First-principles data

HSE06-D3(BJ)//r2SCAN+rVV10 with a ωB97M-V cluster correction gives the etch step (*O)SiF3 + COF2(g) → *OCOF + SiF4(g) (COF2 breaking the last Si-O back bond; once the site has reacted with 1 HF) on α-quartz SiO2(0001) surface with 9.7 F atoms/nm² (in-plane cell area of 1.44 nm²) (remark: r2SCAN+rVV10 missed its lab check on barriers) an activation barrier (from the adsorbed state) of 2.66 eV, a transition-state energy (relative to the separated reactants) of 2.44 eV, a reverse barrier (from the adsorbed products) of 2.86 eV and an overall barrier (largest rise from any state to a later one, desorption included) of 2.66 eV. r2SCAN+rVV10 predicts that the etch step (*Si)3Si(CH3) + H2O(g) → (*Si)3Si(OH) + CH4(g) (H2O replacing CH3) on Si(111), with one CH3 on each top Si atom (1.15 nm² cell) (remark: this method missed its lab check on barriers) has an activation barrier (from the adsorbed state) of 2.71 eV, a transition-state energy (relative to the separated reactants) of 2.59 eV, a reverse barrier (from the adsorbed products) of 3.66 eV and an overall barrier (largest rise from any state to a later one, desorption included) of 2.71 eV.